Calculated properties

PrZnAsO (No. 129); a learned potential, on slabs that it relaxed and DFT didn't; average surface energy of the equilibrium crystal shape from slabs relaxed with a machine-learned potential rather than DFT: 0.88 J m-2; Wulff area fraction of the main facet family from slabs relaxed with a machine-learning potential but not with DFT: 97 %; flatness of the Wulff construction from slabs optimized with a machine-learned interatomic potential and not with DFT: 1.25; elongation of the Wulff construction from slabs optimized with a machine learning interatomic potential but not with DFT: 1; Wulff shape sphericity (MLIP-relaxed slabs, no DFT relaxation): 0.85
bismuth zinc fluoride BiZnF7 (No. 74); DFT-HSE06; calculated minimum vertical gap between the valence and conduction bands: 3.12 eV; calculated band gap with SOC: 3.16 eV